Simulation summary

monoclinic GeSiP2 (No. 8) by PBE+D3(BJ) (remark: doubtful) => electron effective mass m* 0.31 m0
NaLiY2S4 (C2/m) by GGA-PBEsol => static relative permittivity 17.2